Cd2MgS3 in I4/mmm by r2SCAN meta-GGA -> cell volume per atom 19.5 Å3/atom
TaWNiAl5 in Pmm2 by DFT (PBEsol) -> cell volume per atom 14.6 Å3/atom